Calculated properties

Crystal  Case  Theory  Remark  Work function difference (coated minus uncoated) [eV]
bare Cu(100) substrate  ordered monolayer of the phosphonic acid C11H25O3P (R-PO(OH)2 → RPO3H* + ½ H2, R = undecyl), coverage 4.51 molecules nm⁻², 2 per surface cell  rev-vdW-DF2  this kind of calculation missed its lab check; such changes were mostly too negative  -0.86